First-principles data

Nb2MoGe2 (space group P4/mbm) / r2SCAN meta-GGA / theoretical density 8.742 g/cm³ / mean nearest-neighbor separation 2.596 angstrom / a-axis length 6.716 angstrom / unit-cell parameter c 3.596 angstrom / average bond length from Ge to its 9 closest atoms 2.652 angstrom
BaCa3Sr4Cd8 (space group R3m) / r2SCAN meta-GGA / theoretical density 4.280 g/cm³ / mean nearest-neighbor separation 3.128 angstrom / a-axis length 9.807 angstrom / unit-cell parameter c 21.07 angstrom / average bond length from Ba to its 7 closest atoms 3.669 angstrom / average bond length from Ca to its 7 closest atoms 3.406 angstrom
FeOs3In12 (space group Amm2) / r2SCAN meta-GGA / theoretical density 9.319 g/cm³ / mean nearest-neighbor separation 2.651 angstrom / a-axis length 7.316 angstrom / lattice constant b 9.860 angstrom / unit-cell parameter c 9.902 angstrom / average bond length from Os to its 9 closest atoms 2.774 angstrom
ordered ZrPtTe0.5SSe2.5 (space group No. 6) / r2SCAN+rVV10 / theoretical density 6.909 g/cm³ / mean nearest-neighbor separation 2.582 angstrom / a-axis length 6.448 angstrom / lattice constant b 3.719 angstrom / unit-cell parameter c 11.62 angstrom / β angle of the conventional unit cell 90.02 deg
ordered Zn0.5Hg1.5V2O7 (space group No. 5) / r2SCAN meta-GGA / theoretical density 5.871 g/cm³ / mean nearest-neighbor separation 1.794 angstrom / a-axis length 10.64 angstrom / lattice constant b 8.997 angstrom / unit-cell parameter c 7.193 angstrom / β angle of the conventional unit cell 115.9 deg
CsHBr2 (space group No. 140) / r2SCAN meta-GGA / theoretical density 3.486 g/cm³ / mean nearest-neighbor separation 2.213 angstrom / a-axis length 7.757 angstrom / unit-cell parameter c 9.301 angstrom / average bond length from Cs to its 8 closest atoms 3.742 angstrom
Mg2ZrSc5Ru4 (space group No. 139) / r2SCAN meta-GGA / theoretical density 5.587 g/cm³ / mean nearest-neighbor separation 2.831 angstrom / a-axis length 4.590 angstrom / unit-cell parameter c 21.69 angstrom / average bond length from Sc to its 4 closest atoms 2.754 angstrom / average bond length from Zr to its 4 closest atoms 2.821 angstrom
Mo4Ru6CoNi (space group Cm) / r2SCAN meta-GGA / theoretical density 11.17 g/cm³ / mean nearest-neighbor separation 2.618 angstrom / a-axis length 26.13 angstrom / lattice constant b 2.721 angstrom / unit-cell parameter c 4.710 angstrom / β angle of the conventional unit cell 100.4 deg
Ti2Mn8AlGa (space group P-4m2) / r2SCAN meta-GGA / theoretical density 7.253 g/cm³ / mean nearest-neighbor separation 2.465 angstrom / average bond length from Al to its 16 closest atoms 2.772 angstrom / average bond length from Ga to its 16 closest atoms 2.771 angstrom
ordered Al1.5Ga0.5GeO5 (space group No. 8) / r2SCAN meta-GGA / theoretical density 4.690 g/cm³ / mean nearest-neighbor separation 1.840 angstrom / a-axis length 9.456 angstrom / lattice constant b 3.602 angstrom / unit-cell parameter c 9.479 angstrom / β angle of the conventional unit cell 90.56 deg
ordered Cs0.5K0.5NaTe0.75Se0.25 (space group No. 6) / HSE06 hybrid DFT / theoretical density 3.386 g/cm³ / mean nearest-neighbor separation 3.256 angstrom / a-axis length 9.851 angstrom / lattice constant b 5.102 angstrom / unit-cell parameter c 9.880 angstrom / β angle of the conventional unit cell 117.5 deg
ZrTi3O8 (space group Pm) / r2SCAN meta-GGA / theoretical density 4.148 g/cm³ / mean nearest-neighbor separation 1.938 angstrom / a-axis length 4.951 angstrom / lattice constant b 3.050 angstrom / unit-cell parameter c 9.620 angstrom / β angle of the conventional unit cell 91.21 deg
GaGeS3 (space group No. 162) / HSE06+D3 / theoretical density 3.781 g/cm³ / mean nearest-neighbor separation 2.272 angstrom / a-axis length 6.050 angstrom / average bond length from Ga to its 6 closest atoms 2.499 angstrom
BaHfF6 (space group Cmme) / HSE06 hybrid DFT / theoretical density 5.994 g/cm³ / unit-cell parameter c 5.526 angstrom / average bond length from Hf to its 8 closest atoms 2.113 angstrom
HfTiInAl (space group I4/mmm) / r2SCAN meta-GGA / theoretical density 8.158 g/cm³ / mean nearest-neighbor separation 2.890 angstrom / a-axis length 4.187 angstrom / unit-cell parameter c 17.10 angstrom / average bond length from Ti to its 12 closest atoms 2.984 angstrom / average bond length from Hf to its 12 closest atoms 2.983 angstrom
CuSn4 (space group Ccce) / r2SCAN meta-GGA / theoretical density 7.456 g/cm³ / mean nearest-neighbor separation 2.776 angstrom / a-axis length 6.319 angstrom / lattice constant b 12.01 angstrom / unit-cell parameter c 6.319 angstrom / average bond length from Cu to its 8 closest atoms 2.780 angstrom
HfZr2Se3Te2S (space group No. 8) / r2SCAN+D3(BJ) / theoretical density 5.936 g/cm³ / mean nearest-neighbor separation 2.676 angstrom / a-axis length 14.44 angstrom / lattice constant b 3.823 angstrom / unit-cell parameter c 9.446 angstrom / β angle of the conventional unit cell 108.3 deg
ordered Zn1.5Cd1.5BPO7 (space group No. 1) / r2SCAN meta-GGA / theoretical density 4.830 g/cm³ / mean nearest-neighbor separation 1.627 angstrom / a-axis length 4.969 angstrom / lattice constant b 8.226 angstrom / unit-cell parameter c 8.387 angstrom / average bond length from Zn to its 4 closest atoms 2.043 angstrom
Ag2Au2GeSb3 (space group No. 123) / r2SCAN meta-GGA / theoretical density 9.642 g/cm³ / mean nearest-neighbor separation 2.821 angstrom / a-axis length 5.642 angstrom / unit-cell parameter c 5.668 angstrom / average bond length from Au to its 6 closest atoms 2.825 angstrom / average bond length from Ag to its 6 closest atoms 2.825 angstrom
Cr3W3Pt2 (space group No. 155) / GGA-PBEsol / theoretical density 16.28 g/cm³ / mean nearest-neighbor separation 2.462 angstrom / a-axis length 6.803 angstrom / unit-cell parameter c 8.383 angstrom / average bond length from Cr to its 14 closest atoms 2.794 angstrom / average bond length from W to its 14 closest atoms 2.808 angstrom
ordered Hf2Zr0.25Ti0.75N (space group No. 12) / r2SCAN meta-GGA / theoretical density 10.79 g/cm³ / mean nearest-neighbor separation 2.147 angstrom / a-axis length 10.64 angstrom / lattice constant b 9.648 angstrom / unit-cell parameter c 5.319 angstrom / β angle of the conventional unit cell 104.5 deg
MoPd3Se8 (space group No. 148) / r2SCAN meta-GGA (remark: doubtful: a missing or small moment may come from starting with too little spin, or none) / theoretical density 7.298 g/cm³ / mean nearest-neighbor separation 2.510 angstrom / a-axis length 8.792 angstrom / unit-cell parameter c 10.68 angstrom / average bond length from Mo to its 6 closest atoms 2.507 angstrom
W2MoSe2S2Te2 (space group No. 8) / HSE06+D3 / theoretical density 8.296 g/cm³ / mean nearest-neighbor separation 2.485 angstrom / a-axis length 17.12 angstrom / lattice constant b 3.299 angstrom / unit-cell parameter c 6.925 angstrom / β angle of the conventional unit cell 105.5 deg
GaScAlN2P (space group No. 8) / r2SCAN meta-GGA / theoretical density 3.688 g/cm³ / mean nearest-neighbor separation 2.011 angstrom / a-axis length 18.31 angstrom / lattice constant b 3.546 angstrom / unit-cell parameter c 5.567 angstrom / β angle of the conventional unit cell 91.60 deg
MgCrAlO4 (space group Imma) / GGA-PBEsol / theoretical density 4.037 g/cm³ / mean nearest-neighbor separation 1.915 angstrom / a-axis length 5.688 angstrom / lattice constant b 5.698 angstrom / unit-cell parameter c 8.493 angstrom / average bond length from Cr to its 4 closest atoms 1.902 angstrom
Be2ZnCd2SSe4 (space group No. 8) / HSE06 hybrid DFT / theoretical density 4.979 g/cm³ / mean nearest-neighbor separation 2.310 angstrom / a-axis length 20.83 angstrom / lattice constant b 3.919 angstrom / unit-cell parameter c 5.560 angstrom / β angle of the conventional unit cell 105.4 deg
YSc3BiTe3 (space group Amm2) / r2SCAN meta-GGA / theoretical density 6.277 g/cm³ / mean nearest-neighbor separation 2.967 angstrom / a-axis length 4.242 angstrom / lattice constant b 11.98 angstrom / unit-cell parameter c 8.489 angstrom / average bond length from Sc to its 6 closest atoms 2.980 angstrom
SrCaPtLi (space group No. 8) / r2SCAN meta-GGA / theoretical density 4.529 g/cm³ / mean nearest-neighbor separation 2.807 angstrom / a-axis length 7.505 angstrom / lattice constant b 12.95 angstrom / unit-cell parameter c 7.860 angstrom / β angle of the conventional unit cell 108.2 deg
Sr4PoS3 (space group No. 221) / r2SCAN meta-GGA / theoretical density 4.385 g/cm³ / mean nearest-neighbor separation 3.143 angstrom / a-axis length 6.285 angstrom / average bond length from Po to its 6 closest atoms 3.143 angstrom / average bond length from S to its 6 closest atoms 3.143 angstrom
ordered LaAl2Sn1.5Si0.5 (space group No. 38) / GGA-PBEsol / theoretical density 5.546 g/cm³ / mean nearest-neighbor separation 2.755 angstrom / a-axis length 6.152 angstrom / lattice constant b 6.244 angstrom / unit-cell parameter c 12.00 angstrom / average bond length from Si to its 5 closest atoms 2.571 angstrom
Ti3Au3Zn3AlGa2 (space group P-1) / r2SCAN meta-GGA / theoretical density 9.722 g/cm³ / mean nearest-neighbor separation 2.747 angstrom / a-axis length 5.547 angstrom / lattice constant b 5.624 angstrom / unit-cell parameter c 6.873 angstrom / average bond length from Ga to its 12 closest atoms 2.809 angstrom
Mg2ZnSn5O8 (space group No. 25) / r2SCAN+rVV10 / theoretical density 5.278 g/cm³ / mean nearest-neighbor separation 2.056 angstrom / a-axis length 5.452 angstrom / lattice constant b 5.456 angstrom / unit-cell parameter c 8.837 angstrom / average bond length from Mg to its 4 closest atoms 1.982 angstrom